DFT results

bare tungsten(110) versus amorphous HfO₂, OH coverage 6.7 nm⁻², initial uptake of tetrakis(dimethylamido)hafnium after the inhibitor 1,3-dimethylimidazol-2-ylidene (100 Pa; a layer with a one-molecule gap in each cell wherever it stays), P_prec = 10 Pa by transition-state theory on rev-vdW-DF2//r2SCAN+rVV10 (no better than guessing on published processes) (remark: this method missed its lab check on sticking probabilities; first steps on ideal surfaces, not a film's selectivity; one patch of a glass that a learned potential made; this approach missed its lab check on selectivity; uptake on W(110) is rough) → log10[uptake rate on W(110) / uptake rate on HfO₂] at 150 °C -8.0, log10[uptake rate on W(110) / uptake rate on HfO₂] at 250 °C -8.5, log10[uptake rate on W(110) / uptake rate on HfO₂] at 350 °C -8.7